According to CCSD(T) with measured sublimation enthalpies, the reaction Ru(CH2CHCHCH2)(PhEt)(g) + 11/3 O3(g) → Ru(s) + PhEt(g) + 4 CO2(g) + 3 H2O(g) (PhEt: ethylbenzene) has a reaction enthalpy at 298 K of -31.16 eV. According to HSE06-D3//r2SCAN+rVV10, HfCl₄ on trimethylsilylated α-cristobalite SiO₂(101) (2.4 OSiMe3 and 2.4 OH per nm²) (coverage 0.61 per nm², intact) (remark: not checked against measurements; distant slab atoms move, so it may depend on the cell's size; one of several forms of this termination) has an adsorption energy (negative if bound) of -1.10 eV. At the HSE06 on r2SCAN geometries level, GaAs (F-43m) with Cd on 3.12% of the Ga sites (6.9×10²⁰ cm⁻³) (periodic array of neutral dopants, at the undoped r2SCAN lattice, no spin-orbit coupling) (remark: not checked against measurements) shows a Fermi level below the valence band edge (undoped host with as many holes in rigid bands) of 0.228 eV and a density of states at the Fermi level (undoped host with as many holes in rigid bands) of 4.7e+21 per eV per cm³. According to r2SCAN ΔSCF on r2SCAN+rVV10 geometries, a Cl atom (bonded to Zr, and to Zn of the surface) of intact adsorbed ZrCl4 on pristine am-InGaZnO₄ surface (coverage 0.86 per nm²) (remark: not checked against measurements; one small patch, and a learned potential made the glass) has a core-level Cl 2p3/2 binding-energy shift (relative to Cl bonded to Zr in gaseous ZrCl4) of -1.03 eV, an initial-state part of the Cl 2p3/2 shift (relative to Cl bonded to Zr in gaseous ZrCl4) of 0.14 eV and a final-state (screening) part of the Cl 2p3/2 shift (relative to Cl bonded to Zr in gaseous ZrCl4) of -1.17 eV. According to transition-state theory on r2SCAN+rVV10, the reaction HfCl4 → HfCl3* + Cl* at a full inhibitor layer of trimethoxy(phenyl)silane (bound by SiPh(OMe)3 → SiC9H13O3* + ½ H2; 1.3 per nm²) on clean W(110) (1.48 nm² cell, gas at 10 Pa) (remark: not checked against measurements; with estimated vibrations) has a log10 of the net rate per site in s⁻¹, ignoring competing reactions (150 °C) of 4.2, a log10 of the net rate per site in s⁻¹, ignoring competing reactions (250 °C) of 4.1 and a log10 of the net rate per site in s⁻¹, ignoring competing reactions (350 °C) of 4.1. At the r2SCAN+rVV10 level, polar orthorhombic HfO₂ (space group Pca2_1) with 6.25% of the cations replaced by Lu and 6.25% by Ta (stress-free, one quasi-random Hf28Lu2Ta2O64 cell, uniform polarization reversal with oxygen crossing the cation planes, through Pbcm) (remark: this method missed its lab check; real films switch at far lower fields) shows an intrinsic coercive field from the path's steepest slope (forward) of 17.6 MV/cm and an intrinsic coercive field from the path's steepest slope (backward) of 17.7 MV/cm. At the DFT-r2SCAN level, La-for-Ta substitution in amorphous Ta₅₀Si₂₀N₃₀ (mean over sites) (remark: not checked against measurements; a learned potential made the glass) shows a substitution energy (against bulk La and bulk Ta) of 0.89 eV. At the DD-RSH-CAM level, a Hf substitutional on Ge (HfGe) in alpha-germanium selenide in Pnma (remark: a less sure level) shows a zero phonon line (hole capture at charge +1) of 0.79 eV, a relaxation energy (hole capture at charge +1) of 0.18 eV, a mean phonon energy (hole capture at charge +1) of 20 meV, a classical barrier to nonradiative capture (hole capture at charge +1) of 0.52 eV, an emission peak if radiative (hole capture at charge +1) of 0.61 eV and an emission width at 300 K (hole capture at charge +1) of 0.23 eV. According to HISS, interstitial O in monoclinic HfO2 in P21/c (net spin 1 μB at charge -1 and 0 μB at charge -2) (remark: one charge is never the lowest (negative U); the host also self-traps holes; such values missed their lab check) has a vertical emission energy if radiative (hole capture at charge -2) of 0.90 eV and a vertical photoionization energy (hole release from charge -1) of 4.67 eV. According to harmonic free energies on optB88-vdW//rev-vdW-DF2, NH₃ overlayer on Rh(111) (1.01 nm² cell) (remark: rough, and ignores reactions) has an equilibrium coverage (200 °C, under 10 Pa of NH3) of 0.0 per nm², an equilibrium coverage (300 °C, under 10 Pa of NH3) of 0.0 per nm² and an equilibrium coverage (400 °C, under 10 Pa of NH3) of 0.0 per nm². According to transition-state theory on PBEsol, a single Ru adatom on Mo(100) (remark: the same calculation in r2SCAN+rVV10 missed its lab check on barriers; a lower route may have been missed; a lower site may have been missed; the prefactor is assumed, and may be tenfold off) has a rate per path of exchange with a surface atom (25 °C) of 7.7e-07 s⁻¹, a rate per path of exchange with a surface atom (100 °C) of 0.0038 s⁻¹, a rate per path of exchange with a surface atom (250 °C) of 63 s⁻¹ and a rate per path of exchange with a surface atom (400 °C) of 14000 s⁻¹. According to scalar-relativistic MP2, a pair of neutral Se and Nb atoms in vacuum (lowest electronic state found, head-on collision, by centre-of-mass energy) (remark: not checked against measurements) has a distance of closest approach (at 3000 eV) of 0.4481 Å. At the r2SCAN+rVV10 level, an inhibitor layer of (dimethylamino)trimethylsilane (bound by SiMe3(NMe2) → SiC3H9* + C2H6N*) on bare C54-TiSi2(001) (1.57 nm² cell, 0.6 molecules per nm²) (remark: the slab has a lower form) shows a work function of 3.25 eV. At the LAK on r2SCAN geometries level, an O atom (neighbours Zn at 2.01 Å (which has 4 O), Zn at 2.07 Å (4 O), In at 2.10 Å (4 O), In at 2.11 Å (5 O); 3.06 Å from the defect) at an O vacancy (charge +1; the missing O was bonded to 1 In and 3 Zn; nearest metals Zn at 1.9 Å, In at 1.9 Å, Zn at 2.3 Å, Zn at 2.5 Å and Zn at 3.5 Å) in amorphous In-Ga-Zn oxide (In:Ga:Zn = 1:1:2) (remark: not checked against measurements; a learned potential made the glass; this form is never the stable one in HSE06) shows an isotropic ¹⁷O hyperfine coupling of -55.0 MHz, a principal ¹⁷O hyperfine value (smallest in size) of -41.4 MHz, a principal ¹⁷O hyperfine value (middle in size) of -41.6 MHz and a principal ¹⁷O hyperfine value (largest in size) of -82.1 MHz. At the HSE06-D3//r2SCAN+rVV10 level, Al(NMe2)3 adsorbed on amorphous Al2O3 with 7.2 OH per nm² (coverage 0.90 per nm², reacted: AlC6H19N3 (with H from the surface, on Al and O)) (remark: not checked against measurements; one small patch, and a learned potential made the glass; counts from the monomer, though the vapour can be largely dimers; the surface is metastable, as it has a lower form; other products may be lower) shows a reactive adsorption energy from the gas (negative if exothermic) of -3.39 eV. At the HSE06 + a hydrogenic model with r2SCAN's band mass level, a Ge substitutional on Zn (GeZn) in zinc orthostannate (Zn₂SnO₄) in P4₁22 (on the 4a site with 6 O neighbours at a mean 2.13 Å) (remark: a lower state may be missing; the host's gap may be too narrow) shows a transition level above valence band (+2/+1) of 3.22 eV, a transition level below conduction band (+2/+1) of 0.11 eV, a transition level above valence band (+1/0) of 3.30 eV and a transition level below conduction band (+1/0) of 0.03 eV. According to DFT-PBEsol, C at the coincidence interface of Ru(0001) with N-terminated wurtzite AlN(000-1) (one solute atom per 0.76 nm², matched at 4:3 surface cells, rotated by 30°, AlN strained by 0.5% and 0.5%) (remark: the same calculation in r2SCAN missed its lab check; an idealized interface, with no sites tried inside the AlN) has a Rice-Wang change in the work of separation per solute atom (negative if embrittling) (solute on the Ru fracture surface) of -1.00 eV. At the r2SCAN+rVV10 on r2SCAN geometries level, one additional Cu atom in a densified amorphous SiO₂ network (charge +1, mean over cells) (remark: not checked against measurements; the glass is a bond-switching model) shows a barrier to migrate 10 Å from its lowest site of 0.71 eV. According to rev-vdW-DF2, Al(CH₃CH(CH₂)CH₃)Cl* and Cl* formation from Al(CH₃CH(CH₂)CH₃)Cl₂* on the Al₃Sc(111) surface terminated by aluminum and scandium (remark: this method missed its lab check) has an activation barrier from the adsorbed reactant of 0.06 eV and an energy of the transition state relative to the gas-phase reactant of -1.86 eV. At the PBE0-D3(BJ) level, the gas-phase reaction InH2(SiMe3) → InH + SiHMe3 (remark: not checked against measurements) shows a reaction enthalpy at 298 K of 20.9 kJ/mol and a reaction entropy at 298 K and 1 bar of 108 J/(mol K). According to r2SCAN+rVV10, the reaction Ge2H6(g) + H* → GeH3* + GeH4(g) (exchange with a surface group; the molecule's Ge atom gives one of its own H atoms to the leaving group, and takes the surface's) at a surface Si atom at a step's edge on hydrogen-terminated Si(001)-2×1 surface with SB steps in the non-rebonded configuration (4.73 nm² cell) (remark: not checked against measurements) has an activation barrier (from the adsorbed state) of 1.54 eV, a transition-state energy (relative to the separated reactants) of 1.22 eV, a reverse barrier (from the adsorbed products) of 1.41 eV and an overall barrier (largest rise from any state to a later one, desorption included) of 1.54 eV. According to HISS, interstitial H atom in the vicinity of the a-Al₂O₃/a-In₃GaZn₂O₈ interface (2.8 Å into the amorphous In3GaZn2O8 from interface 1, bonded to 1 O at charge +1, bonded to 1 In + 1 Zn at charge -1) (remark: one site in one model; a metastable level in HSE06; the same calculation in HSE06 missed its lab check) has a transition level above valence band of amorphous In3GaZn2O8 (0/-1) of 1.74 eV. According to PBE0-D3(BJ), gaseous TiBr4 has a Ti-Br distance (centre to ligand) of 2.311 Å, an intrinsic atomic orbital charge on the central Ti of 1.04 e and a Bader charge on the central Ti of 1.91 e. At the ωB97M-V//ωB97X-D3(BJ) level, the gas-phase dissociation MoMe(CO)2⁺ → MoMe(CO) + CO⁺ (remark: not checked against measurements) shows a dissociation energy at 0 K of 8.70 eV.